Calculated properties

* MoCoGa (space group I4mm), neutral Ga vacancy, 27-atom cell: HSE06 (remark: doubtful) net spin moment of the cell 15.87 μB
* PbSnS2 (space group C2/m), (010) slab, 4.1 Å film: PBEsol surface energy 0.2 J/m²